At the HSE06 on r2SCAN geometries level, an O atom (bonded to 3 In; 3.37 Å from the defect) at an O vacancy holding one H (charge +1; as H on metal; the missing O was bonded to 3 In; nearest metals In at 2.0 Å, In at 2.2 Å, In at 2.3 Å, Ga at 3.2 Å and Zn at 3.6 Å) in amorphous InGaZnO4 with a low mass density of 4.75 g cm⁻³ (remark: such values missed their lab check; a learned potential made the glass) shows a quadrupole coupling C_Q of ¹⁷O of 6.01 MHz.